DFT results

Compound; Symmetry; Case; Functional; Remark; ΔEf [eV]
Y5RhAu4; P4/mmm; neutral Y-on-Au antisite (8-fold site), 40-atom cell, from the pure elements; MS0; doubtful: it includes the strain energy of another functional's geometry; 3.30
Li2KRbSe2; P4mm; neutral vacant K site (VK), pure-element reservoirs, 48-atom supercell; SCAN; doubtful: it includes the strain energy of another functional's geometry; 2.88
CoSc6Te2; P-62m; neutral Co self-interstitial (Co_i), pure-element reservoirs, 27-atom supercell; HSE06; doubtful: it includes the strain energy of another functional's geometry; 0.50
AlSr3O4H; I4/mcm; neutral vacant O site (VO), pure-element reservoirs, 36-atom supercell; r2SCAN; -; 6.61
MoWNb2; P4/mmm; neutral antisite W on the Mo sublattice (WMo), pure-element reservoirs, 32-atom supercell; PET-OMAD-S (machine-learned potential); -; 0.18
Li2AuGe; F-43m; neutral Li-on-Au antisite, 32-atom cell, from the pure elements; PBEsol+D3; doubtful: it includes the strain energy of another functional's geometry; 0.79
SnSi7Ge8; P-42m; neutral vacant Si site (VSi) (site 2 of 4), pure-element reservoirs, 32-atom supercell; HSE06; doubtful: it includes the strain energy of another functional's geometry; 3.06
Al4Rh3Ru; Pmmm; neutral vacant Rh site (VRh) (site 2 of 2), pure-element reservoirs, 32-atom supercell; r2SCAN; -; 2.68
Al3RhSc2YSi2; Amm2; neutral vacant Sc site (VSc), pure-element reservoirs, 36-atom supercell; PBEsol; -; 3.40
AlAgSiTe4; I-4; neutral interstitial Li (Li_i), pure-element reservoirs, 35-atom supercell; HSE06; doubtful: it includes the strain energy of another functional's geometry; 0.07
Ta2Mo; P-3m1; neutral Ta-on-Mo antisite, 36-atom cell, Ta-rich; HSE06; doubtful: it includes the strain energy of another functional's geometry; -0.14
Ru2LaBa3O9; P63/mmc; neutral vacant Ru site (VRu), pure-element reservoirs, 30-atom supercell; PET-OMat-S (machine-learned potential); -; 5.91
USeTe; Pnma; neutral vacant U site (VU), pure-element reservoirs, 24-atom supercell; PBEsol; -; 2.29
CaCu4In8; C2/m; neutral Ca-on-In antisite (10-fold site), 26-atom cell, from the pure elements; r2SCAN; -; -0.47
MgCdHgTe3; P-4m2; neutral Cd vacancy, 24-atom cell, from the pure elements; HSE06; doubtful: it includes the strain energy of another functional's geometry; 3.48
SnZr2S6; P-3m1; neutral Sn self-interstitial (Sn_i), pure-element reservoirs, 36-atom supercell; rVV10; -; 0.97